First-principles data

N on O's site with added F near the interface of amorphous SiO₂ on amorphous InGaZnO₄ (model 2), at a depth of 3.5 Å in amorphous InGaZnO₄ from interface 1 / HISS (remark: one site in one model; a metastable level in HSE06; the glass itself may hold the carrier; includes a wider rearrangement of the stack; an unsure charge correction; the same calculation in HSE06 missed its lab check) / Et − Ev (+5/+4), a-InGaZnO₄: 0.16 eV